{"compound": "product-side complex on the gas-phase ligand-exchange pathway from RhF₆ + TiCl₄ to RhClF₅ + TiCl₃F", "system": "S = 3/2", "method": "ωB97X-D3(BJ)", "bond order (Mayer) of the longer extra fluorine–titanium bond joining the two reactants": 0.28, "Hirshfeld fragment charge (first reactant) [e]": -0.24, "sum of atomic spin populations over the first reactant": 1.87}